r2SCAN run on MnPd₅Ag₂ (space group I4/mmm, #139) (remark: metallic, and in good metals electrons carry most of the heat) finished: B/G = 3.23, longitudinal acoustic velocity = 4.42 km s⁻¹, transverse speed of sound = 2.07 km s⁻¹, mean sound velocity vm = 2.33 km s⁻¹, ΘD = 278 K, minimum lattice thermal conductivity = 0.77 W m-1 K-1
r²SCAN+rVV10 run on Y₂Bi₄S₉ (space group P3̄c1, #165) finished: B/G = 3.33, longitudinal acoustic velocity = 4.22 km s⁻¹, transverse speed of sound = 1.95 km s⁻¹, mean sound velocity vm = 2.20 km s⁻¹, ΘD = 220 K, minimum lattice thermal conductivity = 0.51 W m-1 K-1